Calculated properties

- α-SnO, ultrathin sheet, 1L: PBE+D3 cleaving energy 0.38 J/m2
- tetragonal PbSnO2 (P4mm, no. 99), ultrathin sheet, 2 layers thick: rev-vdW-DF2 cleaving energy 0.56 J/m2